First-principles data

keutschite (AgCu₂AsS₄)
functional: r²SCAN
remark: without LO-TO splitting
highest Γ-point phonon frequency: 345 cm^-1

MoRu₃ [Pmm2]
functional: r²SCAN
remark: without LO-TO splitting
highest Γ-point phonon frequency: 231 cm^-1